First-principles data

MgBiTeO$_6$ (space group #163); r2SCAN meta-GGA; intensity reflection coefficient at 450 nm: 18 %; intensity reflection coefficient at 550 nm: 17 %; intensity reflection coefficient at 633 nm: 13 %; intensity reflection coefficient at 650 nm: 13 %
ordered Hf$_{0.5}$Ti$_{1.5}$Ru (space group #123); r2SCAN meta-GGA; intensity reflection coefficient at 450 nm: 57 %; intensity reflection coefficient at 550 nm: 54 %; intensity reflection coefficient at 633 nm: 58 %; intensity reflection coefficient at 650 nm: 59 %
ordered Nb$_5$Sn$_{1.5}$Ge$_{1.5}$ (space group #42); r2SCAN meta-GGA; intensity reflection coefficient at 450 nm: 50 %; intensity reflection coefficient at 550 nm: 53 %; intensity reflection coefficient at 633 nm: 55 %; intensity reflection coefficient at 650 nm: 56 %
AlRh$_2$Sr$_2$ (space group #15); r2SCAN meta-GGA; intensity reflection coefficient at 450 nm: 46 %; intensity reflection coefficient at 550 nm: 52 %; intensity reflection coefficient at 633 nm: 50 %; intensity reflection coefficient at 650 nm: 50 %
Zn5Al3 (space group Cmmm); r2SCAN meta-GGA; intensity reflection coefficient at 450 nm: 84 %; intensity reflection coefficient at 550 nm: 73 %; intensity reflection coefficient at 633 nm: 78 %; intensity reflection coefficient at 650 nm: 82 %
AuCu3-type Pb$_3$Pu; r2SCAN meta-GGA; intensity reflection coefficient at 450 nm: 66 %; intensity reflection coefficient at 550 nm: 73 %; intensity reflection coefficient at 633 nm: 75 %; intensity reflection coefficient at 650 nm: 74 %
Bi$_4$SnAg$_3$Ba$_2$ (space group #115); r²SCAN+rVV10; intensity reflection coefficient at 450 nm: 49 %; intensity reflection coefficient at 550 nm: 54 %; intensity reflection coefficient at 633 nm: 51 %; intensity reflection coefficient at 650 nm: 51 %
CoLa$_4$Sb$_2$ (space group #139); r²SCAN+rVV10; intensity reflection coefficient at 450 nm: 40 %; intensity reflection coefficient at 550 nm: 40 %; intensity reflection coefficient at 633 nm: 40 %; intensity reflection coefficient at 650 nm: 40 %